crystal & symmetry & system & method & surface formation energy [J/m^2] \\
\hline
Ti$_{5}$As$_{3}$(10$\bar{1}$2) slab & No. 193 & - & DFT (r2SCAN) & 1.33 \\
PaZn$_{3}$(11$\bar{2}$0) slab & No. 194 & - & DFT (r2SCAN) & 1.47 \\
C$_{20}$H$_{4}$B$_{2}$F$_{10}$(100) slab & No. 2 & - & r2SCAN+rVV10 & 0.15 \\
ThNi$_{2}$Al(001) slab & No. 51 & nonmagnetic calculation & DFT (r2SCAN) & 1.11 \\
RbCaPS$_{4}$(012) slab & No. 11 & - & DFT (r2SCAN) & 0.24 \\
Mn$_{3}$FeAl$_{4}$(101) slab & No. 139 & - & DFT (r2SCAN) & 1.60 \\
LuNiC$_{2}$(22$\bar{1}$) slab & No. 8 & nonmagnetic calculation & DFT (r2SCAN) & 1.83 \\
V$_{3}$Ru$_{4}$Si(02$\bar{2}$1) slab & No. 166 & - & DFT (r2SCAN) & 2.70 \\